Calculations on a surface W atom (bonded to 10 W, and to Cl and W of the adsorbate; 0.1 Å above the adsorbate-free surface's top heavy atom; one of 4 alike) beside reacted WCl6 (split into Cl4W (on W) and 2 × Cl (on W)) on adsorbate-free W (110) facet (coverage 0.88 per nm²) with r2SCAN on r2SCAN+rVV10 geometries (remark: other products may be lower) yield a W Bader charge (ground state) of 0.29 e, an atoms-in-molecules (AIM) charge on W with the core vacancy present and its charge counted of -0.31 e and a range of initial-state W 4f7/2 core-level shifts among like atoms (max − min) of 0.28 eV. With r2SCAN, we obtain for a W atom (bonded to 1 H at 1.81 Å and 8 W at 2.64 to 3.33 Å; bonded to the added H; in the electrode's outer plane that the polarization points away from) at interstitial H (1.5 Å into the orthorhombic Hf0.5Zr0.5O2 from the electrode's outer plane that the polarization points away from) in a stack of orthorhombic-phase Hf0.5Zr0.5O2 layer contacted on both sides by tungsten (001) (remark: one small model of the interface) a W Bader charge (ground state) of -0.02 e. With r2SCAN on r2SCAN+rVV10 geometries, we obtain for a W atom (in F5W; bonded to 5 F, and to O of the surface) of the adsorbed product of the step O-H* + WF6 → O-WF5* + HF on GaAs(110) with coadsorbed OH and H, one on each first-layer Ga and As atom, respectively (coverage 0.74 per nm²) (remark: the surface is metastable, as it has a lower form; the product may have lower forms) a W Bader charge (ground state) of 3.34 e. With r2SCAN on r2SCAN+rVV10 geometries, we obtain for a W atom (in C12H30N4W; bonded to 4 N, and to 2 O of the surface) of reacted W(NtBu)2(NMe2)2 (turned into C12H31N4OW (with OH from the slab, on Hf and O)) on hydroxylated monoclinic HfO2(-111), with 2.3 terminal OH and 2.3 bridging OH per nm² (coverage 0.57 per nm²) (remark: other products may be lower) a W Bader charge (ground state) of 2.57 e, an atoms-in-molecules (AIM) charge on W with the core vacancy present and its charge counted of 2.29 e and a number of electrons gained by the adsorbate on core-hole formation from Bader analysis, which overestimates the charge transfer of 0.30. With r2SCAN on r2SCAN+rVV10 geometries, we obtain for a W atom (in F5W; bonded to 5 F, and to O of the surface) of the adsorbed product of the step O-H* + WF6 → O-WF5* + HF on hydroxylated wurtzite ZnO(10-10), with 3.0 terminal OH, 3.0 bridging OH and 3.0 H2O per nm² (coverage 0.75 per nm²) (remark: the product may have lower forms; less sure, as electrons probably drifted into a level that the hole pulls down) an atoms-in-molecules (AIM) charge on W with the core vacancy present and its charge counted of 3.16 e and a number of electrons gained by the adsorbate on core-hole formation from Bader analysis, which overestimates the charge transfer of 0.49. Calculations on a W atom (bonded to 1 O at 2.06 Å and 10 W at 2.69 to 3.25 Å; bonded to the added O; 4.4 Å into the electrode from the electrode's other outer plane) at interstitial O (3.3 Å into the electrode from the electrode's outer plane) in a stack of metal-insulator-metal stack (amorphous Al2O3, W(110) electrodes, O excess of 6.2 atoms/nm²) with r2SCAN (remark: one small model of the interface; the stack has a lower, rebuilt form) yield a W Bader charge (ground state) of 0.26 e. With r2SCAN, we obtain for vacancy-assisted tungsten migration in Ag (space group No. 225) (on Ag's site, paired with a vacancy of Ag) a Bader charge on W in the most stable configuration of 0.60 e, a W magnetic moment in the lowest-energy configuration of 2.28 μ_B, a relaxation volume in the lowest-energy state of -5.5 Å^3 and a shortest W–Ag interatomic distance in the most stable configuration of 2.88 Å. Calculations on cleavage through a sheet of W on Rh sites in the (111) plane of Rh (space group No. 225) (4.0 W per nm² or 1 per 4 primitive cells of the plane, neutral cell, cut between atomic planes 2.19 Å apart, with W on the relaxed surface after cleaving) with r2SCAN (remark: r2SCAN probably overstates the clean faces' magnetism) yield a q_Bader(W) of 0.97 e, a minimum W-Rh distance of 2.558 Å and a W height above the topmost host atom of -0.12 Å. With r2SCAN on r2SCAN+rVV10 geometries, we obtain for a W atom (in a molecule with no bond to the surface; bonded to 6 Cl) of intact adsorbed WCl6 on amorphous SiO2 with 4.1 OH per nm² (coverage 0.69 per nm²) (remark: one small patch, and a learned potential made the glass; the surface is metastable, as it has a lower form) a W Bader charge (ground state) of 2.48 e.